DFT results

Calculations on the gas-phase ion-pair formation e⁻ + CoO(OH) → CoO⁺ + OH⁻ + e⁻ with r2SCAN-D4//ωB97X-D3(BJ) (remark: not checked against measurements) yield a thermochemical threshold at 0 K of 11.08 eV. Calculations on the gas-phase dissociative electron attachment e⁻ + TeMe(SMe) → TeMe⁻ + SMe with PBE0-D3(BJ)//ωB97X-D3(BJ) (remark: not checked against measurements) yield a thermochemical threshold at 0 K of 0.55 eV. With PBE0-D3(BJ)//ωB97X-D3(BJ), we obtain for the gas-phase ion-pair formation e⁻ + Ru(EtCp)Me(CO)2 → Ru(EtCp)Me(CO)⁻ + CO⁺ + e⁻ (remark: not checked against measurements) a thermochemical threshold at 0 K of 14.92 eV. Calculations on gas-phase WO2(OH)⁺ production via e⁻ + WO2(OH)2 → WO2(OH)⁺ + OH + 2e⁻ with PBE0-D3(BJ)//ωB97X-D3(BJ) (remark: not checked against measurements) yield a thermochemical threshold at 0 K of 14.16 eV. With CCSD(T)//ωB97X-D3(BJ), we obtain for the gas-phase dissociative electron attachment e⁻ + SiMe2(nBu) → SiMe(nBu) + CH3⁻ (remark: not checked against measurements) a thermochemical threshold at 0 K of 2.63 eV. With ωB97M-V//ωB97X-D3(BJ), we obtain for the gas-phase dissociative electron attachment e⁻ + tBuOH → OtBu + H⁻ (parent molecule: tert-butanol) (remark: not checked against measurements) a thermochemical threshold at 0 K of 3.68 eV. Calculations on gas-phase Mo(CO)3⁺ production via e⁻ + Mo(C6H6)(CO)3 → Mo(CO)3⁺ + C6H6 + 2e⁻ with PBE0-D3(BJ)//ωB97X-D3(BJ) (remark: not checked against measurements) yield a thermochemical threshold at 0 K of 10.63 eV. With ωB97M-V//ωB97X-D3(BJ), we obtain for the gas-phase dissociative ionization e⁻ + ZnH(SiMe3) → Zn(SiMe3)⁺ + H + 2 e⁻ (remark: not checked against measurements) a thermochemical threshold at 0 K of 9.10 eV. Calculations on the gas-phase ion-pair formation e⁻ + Ga(NMe2) → Ga⁺ + NMe2⁻ + e⁻ with PBE0-D3(BJ)//ωB97X-D3(BJ) (remark: not checked against measurements) yield a thermochemical threshold at 0 K of 8.64 eV. Calculations on the gas-phase dissociative electron attachment e⁻ + Mo(EtCp)2 → Mo(EtCp)⁻ + EtCp with r2SCAN-D4//ωB97X-D3(BJ) (remark: not checked against measurements) yield a thermochemical threshold at 0 K of 4.12 eV. Calculations on the gas-phase ion-pair formation e⁻ + NiHF → NiH⁺ + F⁻ + e⁻ with PBE0-D3(BJ)//ωB97X-D3(BJ) (remark: not checked against measurements) yield a thermochemical threshold at 0 K of 9.55 eV. With PBE0-D3(BJ)//ωB97X-D3(BJ), we obtain for the gas-phase dissociative electron attachment e⁻ + Mo(NtBu)Me2 → Mo(NtBu)Me + CH3⁻ (remark: not checked against measurements) a thermochemical threshold at 0 K of 2.66 eV.